{"formula": "PtS₂", "case": "2D sheet, parallel-stacked bilayer, S on top of Pt", "xc": "MS2", "IP [eV]": 6.08}
{"formula": "InSe", "case": "sheet, two layers, parallel, Se over Se", "xc": "DFT-LDA", "IP [eV]": 5.84}